Simulation summary

Compound, System, Theory, Remark, Formation energy (charge -1) [eV]
O interstitial in amorphous In-Ga-Zn-O (In:Ga:Zn = 2:1:2), "peroxide site, bond lengths at q = 0: O–Zn 1.94 and 1.95 Å on one end, O–Ga 1.90 Å and O–Zn 2.10 Å on the other, EF = EC, μ_O = ½E(O2)", DD-PBE0, "a learned potential made the glass; not checked against measurements, and a related check on crystals missed; a single hole may be bound too weakly; one site in one model", 0.35